{"formula": "zero-bias junction of FE Hf₀.₅Zr₀.₅O₂(001) (Pca2_1) with Ti-terminated TiN(111) on both sides", "case": "8 cation planes thick, ordered alloy, rock-salt TiN strained to fit the film, abrupt single-domain model, polarization counted from cubic fluorite, with 1/6 O removed for each outermost cation at its top interface, at the top electrode", "xc": "PBEsol with a finer k-mesh on r2SCAN+rVV10 geometries", "remark": "the same calculation in r2SCAN+rVV10 missed its lab check; a band edge is near the Fermi level in r2SCAN+rVV10, so carriers may spill into the film; includes any change in the interface's bonding", "change in the electron barrier on polarization switching (pointing away from the electrode minus toward it) [eV]": 0.41}
{"formula": "uncovered (0001) face of ruthenium", "case": "Cl atom (bonded to 3 Ru of the surface) of reacted SiMeCl3 (split into CH3Cl2Si (on Ru) and Cl (on Ru)), adsorbate coverage of 0.99 per nm²", "xc": "r2SCAN+rVV10", "remark": "other products may be lower", "shortest bond length Cl-Ru (to the surface) [Å]": 2.45, "longest bond length Cl-Ru (to the surface) [Å]": 2.51, "height above the adsorbate-free surface's top heavy atom [Å]": 1.9}